Calculated properties

According to r2SCAN, T′-La2PdO4 has a number of 5d electrons per lanthanum atom in filled states of 1.2, a band center ε_5d − E_F of occupied La states of -2.54 eV, a number of 4f electrons per lanthanum atom in filled states of 0.2, a band center ε_4f − E_F of occupied La states of -1.61 eV, a number of 4d electrons per palladium atom in filled states of 8.5 and a band center ε_4d − E_F of occupied Pd states of -2.47 eV.
According to r2SCAN, cubic KCdF3 (space group Pm-3m) has a band gap pressure coefficient of 6.7 meV/GPa, a calculated slope of E_g versus the natural logarithm of volume of -0.44 eV, a calculated V(∂E_g^dir/∂V) of -6.79 eV and a bulk modulus under hydrostatic loading of 65.8 GPa.
According to r2SCAN, Fe3Co (space group R-3m) has a mean net atomic charge of Fe from Bader analysis of 0.07 e and a mean net atomic charge of Co from Bader analysis of -0.20 e.
At the r2SCAN level, LaGaSi (space group I41md) shows a number of 4p electrons per gallium atom in filled states of 2.1, a band center ε_4p − E_F of occupied Ga states of -3.28 eV, a number of 3p electrons per silicon atom in filled states of 2.8 and a band center ε_3p − E_F of occupied Si states of -3.19 eV.
At the r2SCAN level, Mg8Au3Sn2 (space group Cmmm) shows a reflectance (λ = 450 nm) of 58 %, a reflectance (λ = 550 nm) of 50 %, a reflectance (λ = 633 nm) of 55 % and a reflectance (λ = 650 nm) of 57 %.
At the r2SCAN level, CrIrPd2 (space group No. 123) shows a magnitude of m_s(Cr) with SOC of 3.18 μ_B.
At the r2SCAN level, Ca3CuAl3Si2 (space group No. 189) shows an average Bader volume of Ca of 13.4 Å^3, an average Bader volume of Cu of 24.3 Å^3, an average Bader volume of Al of 16.1 Å^3 and an average Bader volume of Si of 33.0 Å^3.
According to HSE06, BaLa7Mg5Nb3O24 (space group No. 8) has a calculated band gap in the presence of spin-orbit coupling of 4.50 eV.
According to r2SCAN, La(OH)S (space group No. 11) has a hole effective mass along [100] of 0.25 m_e and a m*_h,b of 2.5 m_e.
According to r2SCAN+rVV10, RaZnS2 (space group No. 63) has a distance between the nearest zinc and sulfur atoms of 2.34 angstrom and a distance between the nearest radium and sulfur atoms of 3.24 angstrom.
According to r2SCAN, ScVPd6 (space group No. 123) has a Sc 3d PDOS at E_F (states/eV/Sc atom) of 0.15, a V 3d PDOS at E_F (states/eV/V atom) of 1.45 and a Pd 4d PDOS at E_F (states/eV/Pd atom) of 0.31.
According to r2SCAN, Ru2NbAl (space group No. 123) has an electronic density of states at the Fermi level N(E_F) of 0.13 per eV per atom.
At the r2SCAN level, ZrCr2 (space group Cmcm) shows a magnetic moment on the zirconium atom of -0.05 μ_B.
At the r2SCAN+rVV10 level, PbGa2UCl8 (space group No. 10) shows a hole density-of-states effective mass of 9.2 m_e, an effective valence band density of states (300 K) of 7e+20 per cm³, a separation of the two highest valence bands in the VBM spin channel of 0.00 eV and an energy spacing ΔE between the α- and β-spin valence-band tops of 0.40 eV.
At the r2SCAN level, Ca3MgAg4 (space group No. 123) shows an elastic tensor component C11 of 74.2 GPa, an elastic tensor component C12 of 25.8 GPa, an elastic tensor component C13 of 35.0 GPa, an elastic tensor component C33 of 68.4 GPa, an elastic tensor component C44 of 18.0 GPa and an elastic tensor component C66 of 11.5 GPa.
According to r2SCAN+U+rVV10, CsMoH2Br8 (space group No. 2) has a number of 5p electrons per cesium atom in filled states of 6.0, an occupied Cs 5p band centre relative to the VBM of -6.68 eV, a number of 4d electrons per molybdenum atom in filled states of 4.6, a number of 1s electrons per hydrogen atom in filled states of 0.6, an occupied H 1s band centre relative to the VBM of -5.00 eV and a number of 4p electrons per bromine atom in filled states of 5.3.
According to r2SCAN, Li3N (space group No. 191) has an average Bader volume of Li of 3.6 Å^3 and an average Bader volume of N of 32.8 Å^3.
According to r2SCAN+U, mangangordonite (MnAl2(PO4)2(OH)2·8H2O) has an elastic tensor component C44 of 21.1 GPa, an elastic tensor component C55 of 29.9 GPa, an elastic tensor component C66 of 39.2 GPa, an elastic tensor component C14 of 2.5 GPa, an elastic tensor component C15 of -4.3 GPa and an elastic tensor component C16 of 6.0 GPa.
At the r2SCAN+rVV10 shifted to the HSE06 gap level, C16H18FN (space group C2) shows a 589 nm refractive index for polarization 44° off the c-axis of 1.74, a n (λ = 589 nm, E at 35° to a) of 1.76 and a b-axis refractive index at 589 nm of 2.06.
According to r2SCAN+rVV10, La3InTe2 (space group No. 71) (remark: metallic, and in good metals electrons carry most of the heat) has a B/G of 1.98, a P-wave velocity V_P of 3.76 km s⁻¹, a shear wave velocity of 2.07 km s⁻¹, an average acoustic velocity of 2.30 km s⁻¹, a Debye temperature T_D of 211 K and a κ_L,min of 0.42 W m-1 K-1.
At the r2SCAN+rVV10 level, Cs6RaCl8 (space group Fm-3m) shows an average Bader volume of Cs of 39.8 Å^3, an average Bader volume of Ra of 31.8 Å^3 and an average Bader volume of Cl of 39.2 Å^3.
According to r2SCAN, CsGa2P5O16 (space group Pc) has a cesium electric field gradient (V_zz) of 5.22 ×10²¹ V/m², a η of the EFG at Cs of 0.49, a magnitude of C_Q(Cs) of 0.433 MHz and a frequency of the uppermost Cs NQR line of 0.090 MHz.
At the r2SCAN level, La2Cu2O5 (space group No. 15) shows a m*_h,b of 2.2 m_e, a hole effective mass along [100] of 3.3 m_e and a hole effective mass m_h* normal to the (001) plane of 38 m_e.
According to r2SCAN, Ag3In2Ga2 (space group C2/m) has a ρλ figure of merit along the worst transport axis of 16.5 ×10⁻¹⁶ Ω m².